| Compound | System | Theory | Bader charge of Pb [e] | Hirshfeld moment of Pb [μB] | Net spin moment [μB] | Shortest Pb-W distance [Å] |
|---|---|---|---|---|---|---|
| isolated Pb atom on substrate-free 1H-WSe2 single layer with two side-by-side through-thickness Se divacancies | at its final position after adsorption | r²SCAN+rVV10 | 0.49 | 0.00 | 0.0 | 2.91 |